Relaxed structures from a DFT study of the reaction SiCl2* → SiCl* + Cl* (decomposition of an adsorbed fragment; the group's Cl moves to a surface Si atom that is two bonds from its site) bridging the two atoms of one dimer (Si and Si) on otherwise clean Si0.5Ge0.5(001)-2×1, strained to the lattice of Si (−2.0%)

They can include metastable forms and reference structures, such as a clean host or a free molecule. Learned potentials proposed many of the starting structures, and made any amorphous part.

A slab (Cl2Ge55H32Si58), relaxed in r2SCAN+rVV10 with the first 64 atoms held:
147
Lattice="15.3748 0 0 0 15.3748 0 0 0 25" pbc="T T F"
H 1.922 0.803 6.033
H 5.766 0.766 6
H 9.609 0.803 6.033
H 13.453 0.766 6
H 1.922 3.04 6.033
H 9.609 3.04 6.033
H 5.766 3.078 6
H 13.453 3.078 6
H 1.922 4.647 6.033
H 5.766 4.647 6.033
H 9.609 4.61 6
H 13.453 4.61 6
H 1.922 6.884 6.033
H 5.766 6.884 6.033
H 9.609 6.921 6
H 13.453 6.921 6
H 1.922 8.453 6
H 5.766 8.453 6
H 9.609 8.453 6
H 13.453 8.491 6.033
H 13.453 10.728 6.033
H 1.922 10.765 6
H 5.766 10.765 6
H 9.609 10.765 6
H 1.922 12.335 6.033
H 5.766 12.335 6.033
H 9.609 12.297 6
H 13.453 12.335 6.033
H 1.922 14.571 6.033
H 5.766 14.571 6.033
H 9.609 14.609 6
H 13.453 14.571 6.033
Si 1.922 1.922 7.018
Ge 5.766 1.922 7.018
Si 9.609 1.922 7.018
Ge 13.453 1.922 7.018
Si 1.922 5.766 7.018
Si 5.766 5.766 7.018
Ge 9.609 5.766 7.018
Ge 13.453 5.766 7.018
Ge 1.922 9.609 7.018
Ge 5.766 9.609 7.018
Ge 9.609 9.609 7.018
Si 13.453 9.609 7.018
Si 1.922 13.453 7.018
Si 5.766 13.453 7.018
Ge 9.609 13.453 7.018
Si 13.453 13.453 7.018
Si 0 1.922 8.424
Ge 3.844 1.922 8.424
Si 7.687 1.922 8.424
Ge 11.531 1.922 8.424
Ge 0 5.766 8.424
Si 3.844 5.766 8.424
Ge 7.687 5.766 8.424
Ge 11.531 5.766 8.424
Ge 0 9.609 8.424
Si 3.844 9.609 8.424
Si 7.687 9.609 8.424
Si 11.531 9.609 8.424
Ge 0 13.453 8.424
Ge 3.844 13.453 8.424
Si 7.687 13.453 8.424
Si 11.531 13.453 8.424
Si 7.666 0 9.788
Si 15.323 0.03 9.811
Ge 7.674 3.815 9.831
Si 11.605 3.844 9.828
Ge 15.333 3.815 9.842
Si 3.891 3.866 9.785
Ge 3.829 7.689 9.821
Si 15.341 7.687 9.828
Ge 3.876 11.505 9.832
Si 7.699 11.527 9.768
Si 11.561 11.531 9.777
Si 15.368 11.533 9.814
Ge 7.668 7.715 9.852
Ge 11.535 7.719 9.85
Ge 11.548 15.343 9.86
Ge 3.835 15.373 9.874
Si 1.851 0.03 11.148
Ge 1.979 3.814 11.144
Si 1.868 7.717 11.144
Si 1.907 11.512 11.119
Si 9.622 11.522 11.08
Si 9.556 15.349 11.148
Ge 9.665 3.801 11.16
Si 9.597 7.724 11.198
Si 13.472 0.008 11.293
Ge 5.746 3.833 11.307
Si 13.447 3.83 11.307
Ge 5.738 7.7 11.343
Ge 13.47 7.713 11.331
Ge 5.835 11.531 11.285
Ge 13.471 11.545 11.272
Ge 5.791 15.366 11.321
Si 9.59 13.412 12.445
Si 1.925 1.897 12.525
Si 9.599 1.864 12.514
Ge 1.917 5.788 12.536
Ge 9.664 5.773 12.539
Si 1.905 9.63 12.469
Si 9.642 9.658 12.483
Ge 1.909 13.448 12.493
Si 13.447 1.919 12.68
Si 13.503 13.485 12.697
Ge 5.723 1.918 12.817
Ge 13.488 5.737 12.79
Ge 5.737 5.753 12.803
Ge 5.745 9.637 12.813
Si 13.486 9.647 12.751
Ge 5.797 13.432 12.815
Ge 0.042 1.866 14.041
Ge 11.477 2.058 14.045
Si 0.101 9.545 14.005
Si 3.671 9.71 14.039
Si 7.827 9.661 14.021
Ge 11.463 9.741 14.043
Ge 11.472 13.333 13.96
Ge 7.796 1.765 14.118
Si 3.689 1.998 14.084
Ge 7.78 5.787 14.131
Si 0.096 5.911 14.124
Si 3.746 13.276 14.08
Si 7.852 13.541 14.067
Si 0.049 13.57 14.069
Ge 3.754 5.634 14.223
Ge 11.468 5.668 14.167
Si 2.798 7.699 14.817
Si 0.948 11.564 14.781
Si 0.954 3.89 14.853
Si 8.801 11.589 14.859
Ge 2.855 15.31 14.882
Ge 10.55 15.365 14.855
Ge 8.8 3.784 15.018
Si 10.918 7.737 15.208
Si 8.466 7.774 15.217
Si 0.573 7.765 15.523
Si 8.27 15.292 15.613
Si 11.107 3.81 15.677
Ge 3.22 11.491 15.668
Ge 11.085 11.579 15.706
Ge 0.475 15.37 15.69
Ge 3.212 3.74 15.758
Si 9.693 7.789 17.17
Cl 9.604 6.075 18.296
Cl 9.624 9.43 18.4

A slab (Cl2Ge55H32Si58), relaxed in r2SCAN+rVV10 with the first 64 atoms held:
147
Lattice="15.3748 0 0 0 15.3748 0 0 0 25" pbc="T T F"
H 1.922 0.803 6.033
H 5.766 0.766 6
H 9.609 0.803 6.033
H 13.453 0.766 6
H 1.922 3.04 6.033
H 9.609 3.04 6.033
H 5.766 3.078 6
H 13.453 3.078 6
H 1.922 4.647 6.033
H 5.766 4.647 6.033
H 9.609 4.61 6
H 13.453 4.61 6
H 1.922 6.884 6.033
H 5.766 6.884 6.033
H 9.609 6.921 6
H 13.453 6.921 6
H 1.922 8.453 6
H 5.766 8.453 6
H 9.609 8.453 6
H 13.453 8.491 6.033
H 13.453 10.728 6.033
H 1.922 10.765 6
H 5.766 10.765 6
H 9.609 10.765 6
H 1.922 12.335 6.033
H 5.766 12.335 6.033
H 9.609 12.297 6
H 13.453 12.335 6.033
H 1.922 14.571 6.033
H 5.766 14.571 6.033
H 9.609 14.609 6
H 13.453 14.571 6.033
Si 1.922 1.922 7.018
Ge 5.766 1.922 7.018
Si 9.609 1.922 7.018
Ge 13.453 1.922 7.018
Si 1.922 5.766 7.018
Si 5.766 5.766 7.018
Ge 9.609 5.766 7.018
Ge 13.453 5.766 7.018
Ge 1.922 9.609 7.018
Ge 5.766 9.609 7.018
Ge 9.609 9.609 7.018
Si 13.453 9.609 7.018
Si 1.922 13.453 7.018
Si 5.766 13.453 7.018
Ge 9.609 13.453 7.018
Si 13.453 13.453 7.018
Si 0 1.922 8.424
Ge 3.844 1.922 8.424
Si 7.687 1.922 8.424
Ge 11.531 1.922 8.424
Ge 0 5.766 8.424
Si 3.844 5.766 8.424
Ge 7.687 5.766 8.424
Ge 11.531 5.766 8.424
Ge 0 9.609 8.424
Si 3.844 9.609 8.424
Si 7.687 9.609 8.424
Si 11.531 9.609 8.424
Ge 0 13.453 8.424
Ge 3.844 13.453 8.424
Si 7.687 13.453 8.424
Si 11.531 13.453 8.424
Si 7.683 0.001 9.781
Si 15.337 0.029 9.809
Ge 7.651 3.816 9.841
Si 11.586 3.842 9.824
Ge 15.305 3.813 9.835
Si 3.86 3.868 9.791
Ge 3.864 7.691 9.81
Ge 7.696 7.716 9.845
Si 15.368 7.688 9.83
Ge 3.848 11.504 9.841
Si 7.678 11.528 9.779
Si 11.542 11.53 9.771
Si 15.35 11.531 9.813
Ge 3.864 0.001 9.864
Ge 11.562 7.718 9.86
Ge 11.565 15.341 9.869
Si 1.881 0.035 11.122
Ge 1.933 3.818 11.147
Si 1.914 7.724 11.126
Si 1.874 11.513 11.136
Si 9.608 11.521 11.082
Ge 9.65 3.8 11.162
Si 9.619 7.722 11.2
Si 9.567 15.348 11.15
Ge 5.82 -0.001 11.311
Ge 5.711 3.838 11.32
Si 13.421 3.821 11.302
Ge 5.775 7.706 11.331
Ge 13.508 7.705 11.347
Ge 5.802 11.537 11.303
Ge 13.443 11.534 11.259
Si 13.497 15.372 11.306
Si 9.582 13.41 12.447
Si 1.928 1.889 12.512
Si 9.595 1.863 12.517
Ge 1.92 5.805 12.517
Ge 9.671 5.771 12.542
Si 1.906 9.617 12.476
Si 9.646 9.656 12.485
Ge 1.904 13.474 12.479
Si 13.443 1.912 12.686
Si 13.495 13.464 12.698
Ge 5.717 1.918 12.82
Ge 13.5 5.718 12.796
Ge 5.75 5.77 12.803
Ge 5.747 9.632 12.821
Si 13.489 9.647 12.755
Ge 5.784 13.451 12.821
Ge 0.049 2.047 14.029
Ge 11.473 2.058 14.049
Si 0.104 9.711 14.012
Si 7.832 9.657 14.021
Ge 11.466 9.743 14.046
Si 0.052 13.281 14.04
Ge 11.465 13.323 13.961
Si 3.679 1.77 14.076
Ge 7.791 1.764 14.121
Si 0.12 5.638 14.124
Ge 7.789 5.792 14.134
Si 3.675 9.504 14.053
Si 7.842 13.546 14.069
Si 3.728 13.617 14.08
Ge 11.476 5.66 14.17
Ge 3.748 5.943 14.18
Si 0.959 7.694 14.808
Ge 2.819 11.568 14.845
Ge 2.823 3.832 14.914
Si 8.788 11.593 14.861
Ge 0.909 15.321 14.9
Ge 10.552 15.361 14.855
Ge 8.791 3.783 15.024
Si 10.935 7.734 15.208
Si 8.484 7.775 15.221
Si 0.521 11.497 15.528
Si 0.527 3.838 15.609
Si 3.16 7.794 15.615
Si 8.273 15.293 15.616
Si 11.099 3.806 15.682
Ge 11.073 11.577 15.712
Ge 3.288 15.373 15.724
Si 9.711 7.788 17.173
Cl 9.623 6.073 18.297
Cl 9.65 9.427 18.405

A slab (Cl2Ge55H32Si58), relaxed in r2SCAN+rVV10 with the first 64 atoms held:
147
Lattice="15.3748 0 0 0 15.3748 0 0 0 25" pbc="T T F"
H 1.922 0.803 6.033
H 5.766 0.766 6
H 9.609 0.803 6.033
H 13.453 0.766 6
H 1.922 3.04 6.033
H 9.609 3.04 6.033
H 5.766 3.078 6
H 13.453 3.078 6
H 1.922 4.647 6.033
H 5.766 4.647 6.033
H 9.609 4.61 6
H 13.453 4.61 6
H 1.922 6.884 6.033
H 5.766 6.884 6.033
H 9.609 6.921 6
H 13.453 6.921 6
H 1.922 8.453 6
H 5.766 8.453 6
H 9.609 8.453 6
H 13.453 8.491 6.033
H 13.453 10.728 6.033
H 1.922 10.765 6
H 5.766 10.765 6
H 9.609 10.765 6
H 1.922 12.335 6.033
H 5.766 12.335 6.033
H 9.609 12.297 6
H 13.453 12.335 6.033
H 1.922 14.571 6.033
H 5.766 14.571 6.033
H 9.609 14.609 6
H 13.453 14.571 6.033
Si 1.922 1.922 7.018
Ge 5.766 1.922 7.018
Si 9.609 1.922 7.018
Ge 13.453 1.922 7.018
Si 1.922 5.766 7.018
Si 5.766 5.766 7.018
Ge 9.609 5.766 7.018
Ge 13.453 5.766 7.018
Ge 1.922 9.609 7.018
Ge 5.766 9.609 7.018
Ge 9.609 9.609 7.018
Si 13.453 9.609 7.018
Si 1.922 13.453 7.018
Si 5.766 13.453 7.018
Ge 9.609 13.453 7.018
Si 13.453 13.453 7.018
Si 0 1.922 8.424
Ge 3.844 1.922 8.424
Si 7.687 1.922 8.424
Ge 11.531 1.922 8.424
Ge 0 5.766 8.424
Si 3.844 5.766 8.424
Ge 7.687 5.766 8.424
Ge 11.531 5.766 8.424
Ge 0 9.609 8.424
Si 3.844 9.609 8.424
Si 7.687 9.609 8.424
Si 11.531 9.609 8.424
Ge 0 13.453 8.424
Ge 3.844 13.453 8.424
Si 7.687 13.453 8.424
Si 11.531 13.453 8.424
Si 7.672 0.001 9.78
Si 15.323 0.028 9.809
Ge 7.657 3.816 9.834
Si 11.587 3.841 9.829
Ge 15.327 3.815 9.844
Si 3.886 3.868 9.784
Ge 3.848 7.687 9.828
Ge 11.545 7.72 9.848
Si 15.355 7.688 9.822
Ge 3.863 11.503 9.827
Si 7.696 11.528 9.769
Si 11.553 11.533 9.78
Si 15.354 11.535 9.819
Ge 7.683 7.711 9.861
Ge 11.559 15.343 9.856
Ge 3.832 15.373 9.873
Si 1.848 0.027 11.149
Ge 1.975 3.815 11.144
Si 1.881 7.716 11.14
Si 1.897 11.511 11.118
Si 9.615 11.525 11.089
Si 9.564 15.354 11.134
Ge 9.644 3.791 11.164
Si 9.621 7.714 11.209
Si 13.479 0.005 11.297
Ge 5.73 3.845 11.316
Si 13.431 3.821 11.3
Ge 13.485 7.728 11.317
Ge 5.824 11.514 11.271
Ge 13.456 11.561 11.285
Ge 5.798 15.373 11.304
Ge 5.757 7.686 11.363
Si 9.64 13.431 12.438
Si 1.923 1.896 12.523
Si 9.603 1.852 12.52
Ge 1.925 5.79 12.536
Si 1.907 9.627 12.465
Si 9.64 9.655 12.492
Ge 1.898 13.444 12.496
Ge 9.606 5.756 12.555
Si 13.438 1.922 12.681
Si 13.489 9.652 12.749
Si 13.465 13.497 12.727
Ge 5.723 1.91 12.803
Ge 5.777 5.749 12.845
Ge 13.517 5.742 12.752
Ge 5.752 9.636 12.82
Ge 5.758 13.429 12.775
Ge 11.467 1.826 14.046
Ge 0.038 1.871 14.035
Si 0.105 9.554 14
Si 7.83 9.643 14.045
Si 3.671 9.703 14.035
Ge 11.467 9.76 14.042
Si 7.817 13.433 14.012
Ge 11.43 13.498 14.015
Si 3.691 1.995 14.078
Ge 7.781 2 14.127
Ge 11.52 5.787 14.146
Si 0.102 5.922 14.122
Si 3.736 13.27 14.082
Si 0.033 13.579 14.071
Ge 3.765 5.63 14.224
Ge 7.817 5.65 14.196
Si 0.951 3.894 14.845
Si 2.801 7.692 14.818
Si 0.944 11.577 14.779
Si 8.797 15.367 14.828
Si 10.528 3.809 14.905
Si 8.875 11.558 14.86
Ge 2.856 15.31 14.882
Si 8.409 7.722 15.225
Si 10.862 7.784 15.219
Si 0.573 7.776 15.524
Ge 0.475 0.004 15.688
Ge 3.217 11.483 15.667
Ge 11.14 11.632 15.674
Ge 11.059 15.335 15.682
Ge 3.207 3.738 15.752
Ge 8.273 3.788 15.818
Si 9.643 7.798 17.18
Cl 9.685 6.097 18.328
Cl 9.573 9.447 18.396

A slab (Cl2Ge55H32Si58), relaxed in r2SCAN+rVV10 with the first 64 atoms held:
147
Lattice="15.3748 0 0 0 15.3748 0 0 0 25" pbc="T T F"
H 1.922 0.803 6.033
H 5.766 0.766 6
H 9.609 0.803 6.033
H 13.453 0.766 6
H 1.922 3.04 6.033
H 9.609 3.04 6.033
H 5.766 3.078 6
H 13.453 3.078 6
H 1.922 4.647 6.033
H 5.766 4.647 6.033
H 9.609 4.61 6
H 13.453 4.61 6
H 1.922 6.884 6.033
H 5.766 6.884 6.033
H 9.609 6.921 6
H 13.453 6.921 6
H 1.922 8.453 6
H 5.766 8.453 6
H 9.609 8.453 6
H 13.453 8.491 6.033
H 13.453 10.728 6.033
H 1.922 10.765 6
H 5.766 10.765 6
H 9.609 10.765 6
H 1.922 12.335 6.033
H 5.766 12.335 6.033
H 9.609 12.297 6
H 13.453 12.335 6.033
H 1.922 14.571 6.033
H 5.766 14.571 6.033
H 9.609 14.609 6
H 13.453 14.571 6.033
Si 1.922 1.922 7.018
Ge 5.766 1.922 7.018
Si 9.609 1.922 7.018
Ge 13.453 1.922 7.018
Si 1.922 5.766 7.018
Si 5.766 5.766 7.018
Ge 9.609 5.766 7.018
Ge 13.453 5.766 7.018
Ge 1.922 9.609 7.018
Ge 5.766 9.609 7.018
Ge 9.609 9.609 7.018
Si 13.453 9.609 7.018
Si 1.922 13.453 7.018
Si 5.766 13.453 7.018
Ge 9.609 13.453 7.018
Si 13.453 13.453 7.018
Si 0 1.922 8.424
Ge 3.844 1.922 8.424
Si 7.687 1.922 8.424
Ge 11.531 1.922 8.424
Ge 0 5.766 8.424
Si 3.844 5.766 8.424
Ge 7.687 5.766 8.424
Ge 11.531 5.766 8.424
Ge 0 9.609 8.424
Si 3.844 9.609 8.424
Si 7.687 9.609 8.424
Si 11.531 9.609 8.424
Ge 0 13.453 8.424
Ge 3.844 13.453 8.424
Si 7.687 13.453 8.424
Si 11.531 13.453 8.424
Si 7.675 0.001 9.783
Si 15.328 0.028 9.809
Ge 7.649 3.816 9.831
Si 11.582 3.842 9.829
Ge 15.324 3.815 9.845
Si 3.88 3.869 9.781
Ge 3.855 7.688 9.83
Ge 11.545 7.718 9.844
Si 15.362 7.687 9.819
Ge 3.868 11.502 9.829
Si 7.69 11.529 9.776
Si 11.545 11.532 9.78
Si 15.359 11.536 9.82
Ge 7.68 7.71 9.861
Ge 11.565 15.345 9.853
Ge 3.841 15.372 9.875
Si 1.854 0.029 11.147
Ge 1.971 3.816 11.145
Si 1.885 7.717 11.138
Si 1.901 11.513 11.121
Si 9.614 11.525 11.096
Si 9.575 15.356 11.131
Ge 9.636 3.792 11.16
Si 9.624 7.711 11.203
Si 13.483 0.011 11.294
Ge 5.722 3.847 11.311
Si 13.426 3.819 11.299
Ge 13.488 7.718 11.305
Ge 5.818 11.512 11.289
Ge 13.449 11.562 11.275
Ge 5.804 15.362 11.313
Ge 5.76 7.695 11.374
Si 9.582 13.438 12.443
Si 1.918 1.896 12.523
Si 9.592 1.854 12.515
Ge 1.92 5.792 12.535
Si 1.907 9.627 12.466
Si 9.565 9.645 12.486
Ge 1.901 13.449 12.497
Ge 9.587 5.756 12.552
Si 13.433 1.923 12.686
Si 13.512 9.649 12.724
Si 13.484 13.493 12.717
Ge 5.711 1.914 12.793
Ge 5.772 5.748 12.843
Ge 13.516 5.74 12.752
Ge 5.774 9.633 12.849
Ge 5.78 13.429 12.799
Ge 11.452 1.832 14.039
Ge 0.035 1.869 14.036
Si 0.108 9.548 14.003
Ge 11.476 9.628 13.981
Si 3.675 9.7 14.032
Si 7.833 13.324 14.037
Ge 11.446 13.644 13.994
Si 3.686 1.993 14.076
Ge 7.766 2.004 14.114
Ge 11.507 5.774 14.13
Si 0.1 5.919 14.122
Si 7.845 9.747 14.086
Si 3.743 13.267 14.08
Si 0.039 13.579 14.075
Ge 3.759 5.63 14.223
Ge 7.804 5.658 14.205
Si 0.947 3.891 14.848
Si 2.797 7.693 14.815
Si 0.942 11.573 14.782
Si 8.695 15.335 14.812
Si 10.509 3.808 14.904
Ge 10.485 11.624 14.9
Ge 2.859 15.304 14.881
Si 10.801 7.738 15.223
Si 8.352 7.756 15.217
Si 0.568 7.77 15.529
Si 8.196 11.564 15.586
Ge 0.477 0.005 15.691
Ge 10.97 0.018 15.705
Ge 3.212 11.48 15.663
Ge 3.203 3.736 15.75
Ge 8.257 3.784 15.819
Si 9.587 7.794 17.181
Cl 9.633 6.096 18.334
Cl 9.682 9.448 18.388

A slab (Cl2Ge55H34Si58), relaxed in r2SCAN+rVV10 with the first 64 atoms held:
149
Lattice="15.3748 0 0 0 15.3748 0 0 0 25" pbc="T T F"
H 1.922 0.803 6.033
H 5.766 0.766 6
H 9.609 0.803 6.033
H 13.453 0.766 6
H 1.922 3.04 6.033
H 9.609 3.04 6.033
H 5.766 3.078 6
H 13.453 3.078 6
H 1.922 4.647 6.033
H 5.766 4.647 6.033
H 9.609 4.61 6
H 13.453 4.61 6
H 1.922 6.884 6.033
H 5.766 6.884 6.033
H 9.609 6.921 6
H 13.453 6.921 6
H 1.922 8.453 6
H 5.766 8.453 6
H 9.609 8.453 6
H 13.453 8.491 6.033
H 13.453 10.728 6.033
H 1.922 10.765 6
H 5.766 10.765 6
H 9.609 10.765 6
H 1.922 12.335 6.033
H 5.766 12.335 6.033
H 9.609 12.297 6
H 13.453 12.335 6.033
H 1.922 14.571 6.033
H 5.766 14.571 6.033
H 9.609 14.609 6
H 13.453 14.571 6.033
Si 1.922 1.922 7.018
Ge 5.766 1.922 7.018
Si 9.609 1.922 7.018
Ge 13.453 1.922 7.018
Si 1.922 5.766 7.018
Si 5.766 5.766 7.018
Ge 9.609 5.766 7.018
Ge 13.453 5.766 7.018
Ge 1.922 9.609 7.018
Ge 5.766 9.609 7.018
Ge 9.609 9.609 7.018
Si 13.453 9.609 7.018
Si 1.922 13.453 7.018
Si 5.766 13.453 7.018
Ge 9.609 13.453 7.018
Si 13.453 13.453 7.018
Si 0 1.922 8.424
Ge 3.844 1.922 8.424
Si 7.687 1.922 8.424
Ge 11.531 1.922 8.424
Ge 0 5.766 8.424
Si 3.844 5.766 8.424
Ge 7.687 5.766 8.424
Ge 11.531 5.766 8.424
Ge 0 9.609 8.424
Si 3.844 9.609 8.424
Si 7.687 9.609 8.424
Si 11.531 9.609 8.424
Ge 0 13.453 8.424
Ge 3.844 13.453 8.424
Si 7.687 13.453 8.424
Si 11.531 13.453 8.424
Si 7.676 0.001 9.785
Si 15.325 0.029 9.809
Ge 7.651 3.816 9.832
Si 11.583 3.84 9.829
Ge 15.324 3.815 9.846
Si 3.885 3.869 9.785
Ge 3.849 7.686 9.827
Ge 11.542 7.719 9.847
Si 15.359 7.687 9.819
Ge 3.866 11.503 9.828
Si 7.693 11.529 9.77
Si 11.555 11.532 9.776
Si 15.358 11.536 9.819
Ge 3.833 0 9.872
Ge 7.683 7.71 9.862
Ge 11.558 15.345 9.857
Si 1.85 0.027 11.149
Ge 1.972 3.815 11.144
Si 1.882 7.716 11.139
Si 1.9 11.512 11.12
Si 9.619 11.521 11.079
Si 9.569 15.35 11.144
Ge 9.637 3.787 11.161
Si 9.622 7.714 11.214
Ge 5.797 -0.001 11.305
Si 13.48 0.011 11.295
Si 13.426 3.822 11.302
Ge 5.727 3.85 11.318
Ge 13.487 7.721 11.307
Ge 5.821 11.515 11.278
Ge 13.455 11.564 11.28
Ge 5.755 7.688 11.363
Si 9.623 13.42 12.433
Si 1.921 1.896 12.523
Si 9.592 1.852 12.527
Ge 1.923 5.791 12.536
Si 1.909 9.627 12.465
Si 9.607 9.658 12.483
Ge 1.902 13.445 12.498
Ge 9.593 5.749 12.552
Si 13.434 1.924 12.685
Si 13.507 9.647 12.729
Si 13.479 13.5 12.72
Ge 5.719 1.915 12.802
Ge 13.512 5.744 12.756
Ge 5.78 5.754 12.849
Ge 5.753 9.631 12.823
Ge 5.76 13.437 12.778
Ge 11.457 1.837 14.047
Ge 0.036 1.872 14.035
Si 0.108 9.553 13.999
Si 3.673 9.702 14.035
Si 7.834 9.659 14.03
Ge 11.473 9.664 13.982
Si 7.832 13.424 13.977
Ge 11.435 13.581 13.988
Si 3.688 1.996 14.077
Ge 7.768 2.022 14.14
Ge 11.505 5.78 14.143
Si 0.1 5.923 14.123
Si 3.74 13.271 14.083
Si 0.038 13.581 14.073
Ge 3.763 5.633 14.223
Ge 7.818 5.662 14.209
Si 8.752 0.004 14.834
Si 0.95 3.896 14.844
Si 2.799 7.694 14.819
Si 0.946 11.577 14.777
Si 10.514 3.812 14.919
Ge 2.858 15.31 14.883
Si 8.386 7.741 15.233
Si 10.826 7.758 15.222
Si 8.451 11.564 15.249
Ge 10.883 11.609 15.29
Si 0.569 7.776 15.527
Ge 0.476 0.006 15.689
Ge 3.217 11.483 15.668
Ge 11.023 15.365 15.691
Ge 3.205 3.74 15.75
Ge 8.26 3.805 15.838
H 11.428 11.601 16.725
Cl 7.602 11.608 17.147
Si 9.621 7.881 17.19
H 9.644 9.144 17.966
Cl 9.662 6.267 18.463

A slab (Cl2Ge55H32Si58), relaxed in r2SCAN+rVV10 with the first 64 atoms held:
147
Lattice="15.3748 0 0 0 15.3748 0 0 0 25" pbc="T T F"
H 1.922 0.803 6.033
H 5.766 0.766 6
H 9.609 0.803 6.033
H 13.453 0.766 6
H 1.922 3.04 6.033
H 9.609 3.04 6.033
H 5.766 3.078 6
H 13.453 3.078 6
H 1.922 4.647 6.033
H 5.766 4.647 6.033
H 9.609 4.61 6
H 13.453 4.61 6
H 1.922 6.884 6.033
H 5.766 6.884 6.033
H 9.609 6.921 6
H 13.453 6.921 6
H 1.922 8.453 6
H 5.766 8.453 6
H 9.609 8.453 6
H 13.453 8.491 6.033
H 13.453 10.728 6.033
H 1.922 10.765 6
H 5.766 10.765 6
H 9.609 10.765 6
H 1.922 12.335 6.033
H 5.766 12.335 6.033
H 9.609 12.297 6
H 13.453 12.335 6.033
H 1.922 14.571 6.033
H 5.766 14.571 6.033
H 9.609 14.609 6
H 13.453 14.571 6.033
Si 1.922 1.922 7.018
Ge 5.766 1.922 7.018
Si 9.609 1.922 7.018
Ge 13.453 1.922 7.018
Si 1.922 5.766 7.018
Si 5.766 5.766 7.018
Ge 9.609 5.766 7.018
Ge 13.453 5.766 7.018
Ge 1.922 9.609 7.018
Ge 5.766 9.609 7.018
Ge 9.609 9.609 7.018
Si 13.453 9.609 7.018
Si 1.922 13.453 7.018
Si 5.766 13.453 7.018
Ge 9.609 13.453 7.018
Si 13.453 13.453 7.018
Si 0 1.922 8.424
Ge 3.844 1.922 8.424
Si 7.687 1.922 8.424
Ge 11.531 1.922 8.424
Ge 0 5.766 8.424
Si 3.844 5.766 8.424
Ge 7.687 5.766 8.424
Ge 11.531 5.766 8.424
Ge 0 9.609 8.424
Si 3.844 9.609 8.424
Si 7.687 9.609 8.424
Si 11.531 9.609 8.424
Ge 0 13.453 8.424
Ge 3.844 13.453 8.424
Si 7.687 13.453 8.424
Si 11.531 13.453 8.424
Si 7.676 0 9.785
Si 15.323 0.028 9.81
Ge 7.653 3.819 9.836
Si 11.579 3.845 9.836
Ge 15.326 3.814 9.843
Si 3.885 3.868 9.784
Ge 3.847 7.685 9.823
Ge 11.543 7.718 9.846
Si 15.362 7.686 9.815
Ge 3.868 11.503 9.828
Si 7.697 11.528 9.775
Si 11.555 11.533 9.778
Si 15.359 11.537 9.819
Ge 3.831 0 9.87
Ge 7.681 7.71 9.86
Ge 11.559 15.345 9.858
Si 1.849 0.026 11.149
Ge 1.973 3.812 11.144
Si 1.883 7.715 11.138
Si 1.901 11.511 11.119
Si 9.624 11.529 11.09
Si 9.571 15.352 11.145
Ge 9.634 3.8 11.179
Si 9.621 7.72 11.209
Si 13.479 0.007 11.298
Ge 5.726 3.845 11.319
Si 13.429 3.815 11.298
Ge 13.492 7.715 11.298
Ge 5.821 11.514 11.28
Ge 13.457 11.565 11.278
Ge 5.794 15.373 11.301
Ge 5.751 7.684 11.355
Si 9.619 13.423 12.45
Si 1.92 1.894 12.524
Si 9.597 1.854 12.53
Ge 1.925 5.789 12.532
Si 1.908 9.626 12.464
Si 9.601 9.659 12.487
Ge 1.899 13.444 12.498
Ge 9.595 5.783 12.582
Si 13.434 1.92 12.686
Ge 13.524 5.737 12.744
Si 13.512 9.641 12.714
Si 13.474 13.497 12.727
Ge 5.718 1.909 12.802
Ge 5.776 5.753 12.844
Ge 5.746 9.621 12.816
Ge 5.756 13.439 12.776
Ge 0.036 1.868 14.037
Si 0.106 9.549 13.995
Si 7.822 9.643 14.023
Ge 11.488 9.645 13.972
Si 3.671 9.7 14.034
Si 7.819 13.41 13.984
Ge 11.439 13.567 14.013
Ge 11.461 1.832 14.05
Si 3.688 1.993 14.077
Ge 7.77 2.004 14.135
Ge 11.536 5.778 14.144
Si 0.104 5.918 14.117
Si 3.737 13.269 14.082
Si 0.036 13.579 14.073
Ge 3.762 5.63 14.22
Ge 7.794 5.68 14.229
Si 0.952 3.891 14.844
Si 2.796 7.692 14.816
Si 0.944 11.574 14.775
Si 8.751 15.36 14.833
Si 10.528 3.816 14.91
Ge 2.856 15.308 14.883
Si 10.891 7.758 15.236
Si 8.433 11.544 15.237
Si 8.375 7.75 15.263
Ge 10.874 11.574 15.316
Si 0.566 7.772 15.522
Ge 0.475 0.003 15.691
Ge 3.207 3.738 15.75
Ge 3.216 11.48 15.666
Ge 11.021 15.365 15.697
Ge 8.273 3.801 15.819
Cl 7.563 11.595 17.124
Si 9.667 7.995 17.212
Cl 9.697 6.103 18.132
